First-principles data

amorphous InGaZnO4, Zn atom (bonded to 4 O; 3.99 Å from the defect) at an O vacancy (charge +2; the missing O was bonded to 2 Ga and 1 Zn; nearest metals Zn at 1.6 Å, Ga at 2.3 Å, Ga at 2.3 Å, Ga at 2.6 Å and Ga at 3.2 Å) by DFT-r2SCAN (remark: not checked against measurements; a learned potential made the glass; without the cell's charged background, about 0.2 eV higher per unit of positive charge; with the core hole its sign may differ) -> initial-state Zn 1s binding-energy shift (relative to its element's mean in the defect-free film) 0.45 eV, initial-state Zn 1s binding-energy shift (relative to the same atom without the defect) 0.00 eV